Simulation summary

[DFT-r2SCAN] Th3P4-type Zr3N4(1 1 0) slab, a half-occupied layer of Zr termination above ZrN, from the bulk band edges: electron affinity = 1.93 eV
[r2SCAN with HSE06 band edges] B-type Dy2O3, Mg_Dy, site 4i at 0.47 0 0.19 (remark: 4f levels left out): transition level above valence band (0/-1) = 0.96 eV, transition level below conduction band (0/-1) = 4.60 eV
[r2SCAN+rVV10 with HSE06 band edges] SrCa8As6 (#148), La_Sr, in the growth that favours it most (remark: further charges may be stable): formation energy with Fermi level in mid gap = 0.26 eV
[r2SCAN+rVV10] BeCdSn2As4(0 0 1) slab (#121), a half-occupied layer of BeCd termination above 2 As, from the bulk band edges: electron affinity = 4.97 eV
[r2SCAN with HSE06 band edges] pseudocubic Si3P4 (P-43m), Al on Si's site, in the growth that favours it most: formation energy with Fermi level in mid gap = 0.92 eV
[DFT-r2SCAN] MnGaSn(1 0 1) slab (#139), a half-occupied layer of Ga termination above a half-occupied layer of Mn, a half-occupied layer of Ga and Sn: work function = 4.35 eV
[r2SCAN+rVV10] Cs2HgO2(0 0 1) slab (#139), Cs termination above O: outer atoms move out from slab middle (Cs) = 0.07 Å
[DFT-r2SCAN] SrCuV2O7(1 0 0) slab (#62), O termination above O and V: moment within spheres of topmost atoms (Cu) = 0.65 μB
[r2SCAN+U] SrMoxFe1−xO3 (x = 0.75) (#123), configurationally random alloy: mean nearest neighbour distances (Mo–O) = 2.00 Å, mean nearest neighbour distances (Fe–O) = 2.03 Å
[DFT-HSE06] MgZrNi2Bi2 (I-42d), (001) surface, ending in MgZrBi2 over 2 Ni, from the bulk band edges: ionization potential = 3.69 eV
[DFT-r2SCAN] FeMoN2(10-10) slab (#194), N termination above FeMo: moment within spheres of topmost atoms (Fe) = 3.25 μB
[DFT-r2SCAN] Sc4Mg3Hf(1 0 4) slab (#123), Sc4Mg3Hf termination above Sc4Mg3Hf: tensile surface stress averaged over directions = 0.6 N/m
[DFT-r2SCAN] HfMn6Sn6 (#191), Hf–Sn antisite pair, charge: 0: energy to exchange two nearby atoms = 1.28 eV
[DFT-r2SCAN] WSe2 (#194), La diffusing interstitially, bulk 2H, q=+3 (remark: r2SCAN's barrier changed by -0.38 eV from the smaller supercell to the larger, so it may not be converged in the cell's size): migration barrier (within the (0 0 1) plane) = 1.72 eV
[r2SCAN+U] CaVxSn1−xO3 (x = 0.375) (#62), configurationally random alloy: mean sizes of spin moments in atomic spheres (V) = 0.78 μB
[DFT-r2SCAN] Na2CaP2O7 (P-1), (001) surface, ending in NaO over O: filled surface states above valence top = 0.46 eV, empty surface states below conduction bottom = 0.10 eV, tensile surface stress averaged over directions = 0.2 N/m
[r2SCAN with HSE06 band edges] Sr3GaN3 (P63/m), interstitial Ga (remark: further charges may be stable): unpaired electrons (charge +3) = 0.00, unpaired electrons (charge +2) = 1, unpaired electrons (charge +1) = 0.00
[r2SCAN+rVV10 with HSE06 band edges] chalcopyrite CuGaTe2 (#122), F_Te, in the growth that favours it most (remark: further charges may be stable): formation energy with Fermi level at valence band top (charge +1) = 1.73 eV, formation energy with Fermi level at valence band top (charge -1) = 2.86 eV, formation energy with Fermi level at valence band top (charge -2) = 4.19 eV, formation energy with Fermi level at valence band top (charge -3) = 5.43 eV
[r2SCAN+rVV10 with HSE06 band edges] 2H-WS2 (#194), Ni_W: zero phonon line (electron capture at charge 0) = 0.96 eV, relaxation energy (electron capture at charge 0) = 0.05 eV, emission peak if radiative (electron capture at charge 0) = 0.91 eV, emission width at 300 K (electron capture at charge 0) = 0.12 eV
[DD-RSH-CAM] BiPS4 (Ibca), S on Bi's site, site 8e at 0 0.25 0.11: transition level above valence band (+1/-1) = 0.87 eV, transition level below conduction band (+1/-1) = 1.65 eV
[r2SCAN with HSE06 band edges] open-framework Si (Si24) (#63), Cu_i: transition level above valence band (+1/0) = 1.00 eV, transition level below conduction band (+1/0) = 0.03 eV [lab value: Si (Fd-3m): defect level below the conduction band = 0.15 eV (for Cu, donor, interstitial Cu)]
[DFT-r2SCAN] La2ScCrS6(0 0 1) slab (#14), a half-occupied layer of La2S2 termination above 2 S, ScCr, 2 S and La2S2: moment within spheres of topmost atoms (Cr) = 2.60 μB
[DFT-r2SCAN] Pt3CuAg2 (P-3m1), (0001) surface, ending in Pt over Cu: work function = 5.72 eV
[r2SCAN with HSE06 band edges] Mg2InPN4 (#31), Li_Mg (remark: further charges may be stable): emission width at 300 K (electron capture at charge 0) = 0.58 eV